Simulation summary

| crystal | functional | remark | harmonic free energy of adsorption at 10 Pa and 200 °C [eV] | harmonic free energy of adsorption at 10 Pa and 300 °C [eV] | harmonic free energy of adsorption at 10 Pa and 400 °C [eV] |
|---|---|---|---|---|---|
| SiCl$_{2}$_ads on molybdenum (110) | r2SCAN+rVV10//rev-vdW-DF2 | the same calculation in rev-vdW-DF2 missed its lab check on binding energies | -2.18 | -1.93 | -1.67 |